Crystal & Space group & System & Functional & Result \\
\hline
YRh₃C & No. 221 & - & DFT-r2SCAN & formation energy from the elements -0.5 eV/atom \\
Y2PdAg & Fm-3m & wavelength: 633, thickness: 10 & DFT-PBEsol & color coordinate b* 20; C* 20; fraction of incident solar radiation absorbed by a flat surface 40 %; daylight transmittance at a film thickness of 10 nm 50 %; hyperbolic bandwidth 0.00 eV; polarised reflectance contrast ΔR at 633 nm 0 points \\